1. titanium-doped ZrO2 in the polar Pca2_1 phase, Ti on 6.25% of cation sites, Zr30Ti2O64 SQS supercell, one configuration, matched to the polar phase's (111) plane at -3% biaxial strain, own lowest-energy orientation: PBEsol (remark: not checked against measurements) calculated band gap (counting any defect levels) 3.1 eV
2. an SnS-type monolayer of SnTe, at -4% biaxial strain, relaxed from a polar start: LDA (remark: not checked against measurements; it has no polar well) calculated band gap 0.3 eV